| Crystal | Space group | System | Method | Remark | Result |
|---|---|---|---|---|---|
| Hf3Zr2MnGaSb2 | Amm2 | - | rev-vdW-DF2 | doubtful: it includes the strain energy of another functional's geometry | ΔE_f -0.35 eV atom⁻¹ |
| (11-20) Hf₃NbN₄ surface | #166 | 6.3 Å film | PBEsol | - | density of states N(E) averaged over approximately E_F ± 0.2 eV 0.519 states/eV per atom |
| ZrTi₂TaN₄ | #10 | oxygen substituting for nitrogen (O_N) (next to 2 Ta, 3 Ti and 1 Zr), 1 in 16 | BEEF-vdW | - | density of states N(E) averaged over approximately E_F ± 0.4 eV 0.406 states/eV per atom |
| TiRu₄Ge₃ | #47 | - | r2SCAN | - | mean atomic volume 13.8 Å³/atom |